[DFT-r2SCAN] Si: the Si(001) surface with 2 Sn and 1 H added, structure 69e62f: total energy change from the initial state = -0.28 eV